Computed values

We ran PBE0-D3(BJ)//ωB97X-D3(BJ) on gaseous SiF(OMe) (name: fluoro(methoxo)silicon) (remark: not checked against measurements) and found that its ionization energy without geometry relaxation is 10.02 eV and its adiabatic ionization energy is 9.38 eV.

When gaseous CoCl2(NMe3) (name: dichloro(trimethylamine)cobalt) is calculated with PBE0-D3(BJ)//ωB97X-D3(BJ) (remark: not checked against measurements), the ionization energy without geometry relaxation is 8.93 eV, the EA_v is 1.11 eV, the AEA is 1.30 eV and the negative-ion vertical detachment energy is 1.61 eV.